DFT (r2SCAN) gives an In atom (with a share of the trapped electrons; neighbours O at 2.13, 2.21, 2.32 and 2.35 Å; nearest metal Zn at 2.89 Å; 3.44 Å from the defect) at an O vacancy holding one H (charge -1; as H on metal; the missing O was bonded to 1 In, 1 Ga and 2 Zn; nearest metals Ga at 1.7 Å, Zn at 2.0 Å, Zn at 2.4 Å, In at 3.1 Å and Ga at 3.2 Å) in a-InGaZnO$_{4}$ (remark: such values missed their lab check, which had only other elements; a learned potential made the glass; it may ionize in a larger cell; metals trap two of the electrons, and in HSE06 such forms are almost never as stable as charge +1) a ¹¹⁵In quadrupolar coupling constant C_Q of -178 MHz and an asymmetry parameter η of the electric field gradient tensor of 0.59.